When the reaction In(CH3)2* → InCH3* + CH3* (decomposition of an adsorbed fragment; the group's CH3 moves to a surface Si atom that is three or more bonds from its site, and its In atom bonds to a surface Si atom that is two bonds from its site) at the two atoms of one dimer (Si-In(CH3)2 and Si-CH3) on Si(001)-(2×1) with no spectator adsorbates around the reaction site (2.36 nm² supercell) is calculated with rev-vdW-DF2//r2SCAN+rVV10 (remark: not checked against measurements; the path was followed in a higher electronic state; the surface rearranged as it relaxed), the Δ_rE is -1.21 eV.

We ran r2SCAN+rVV10//rev-vdW-DF2 on C2H6* → C2H5* + H* on Ru(10-11) (remark: not checked against measurements) and found that its ΔE_r (each adsorbed species calculated separately) is -0.65 eV.

When the reaction SiI3OC(CH3)(CHC(CH3)(O))* → acac* + SiI3* on Ru/Si-terminated CsCl-type RuSi(110) (acac: acetylacetonate) is calculated with RPBE//rev-vdW-DF2 (remark: not checked against measurements; a lower, chelated state may have been missed), the ΔE_r (each adsorbed species calculated separately) is -1.42 eV.

We ran scalar-relativistic MP2 on the calcium–rhodium neutral-atom pair in isolation (lowest-energy electronic solution found, vs. two non-interacting atoms) (remark: not checked against measurements; far from CCSD(T), as second order isn't enough) and found that its V(r = 1.4 Å) is 11.83 eV, its V(r = 1.5 Å) is 5.197 eV and its V(r = 1.6 Å) is 1.331 eV.